crystal	space group	case	theory	remark	result
ZrNiAgAl	P-6m2	-	BLYP	-	N(E) within ~0.2 eV of EF 0.561 states/eV per atom
monoclinic SrMoF₆	C2/m, no. 12	ε_biax = +1.5% in the (100) plane	HSE06	-	maximum atom-resolved spin moment 1.254 μB
tetragonal LiMgTlF₄	I4mm, no. 107	-	rSCAN	-	conduction-band effective mass 0.58 m₀
SnS2	Pna21	-	PET-OMAD-S+D3(BJ) (machine-learned potential)	doubtful: it relaxed to a cell whose proportions differ from the given one's by over 8%	atomic volume 24.7 Å^3/atom
orthorhombic Ti₄Co₃Cu	Pmmm, no. 47	-	PBEsol+SOC	-	calculated electronic band gap 0.00 eV
orthorhombic Cs₂AgAuTiS₄	C222, no. 21	under an applied pressure of 2 GPa	WC	-	atomic volume 25.2 Å^3/atom
tetragonal CsZn₄P₃	P4/mmm, no. 123	under uniaxial strain of +2.4% in the [001] direction, other dimensions fixed	PBEsol+D3(BJ)	-	calculated electronic band gap 0.24 eV
PtSnTe3S	P3m1	-0.5% uniaxial strain along [11-20]	r²SCAN+D3(BJ)	-	lowest ω_opt(Γ) (< 0 if imaginary) 27.19 1/cm
BiCuSeTe	R-3m	-	evGW@r²SCAN	-	calculated min. direct gap 0.764 eV
orthorhombic Ti₂IrSi₂	Immm, no. 71	-	HISS	-	N(E) within ~0.4 eV of EF 0.514 states/eV per atom
tetragonal Nb₃Al₂	P4/mbm, no. 127	-	MACE-MPA-0 (machine-learned potential)	-	lowest ω_opt(Γ) (< 0 if imaginary) 83.92 1/cm
orthorhombic Hg₂Zn₃S₂Te₃	Imm2, no. 44	+2% strain applied along the [100] axis	r2SCAN	-	atomic volume 27.4 Å^3/atom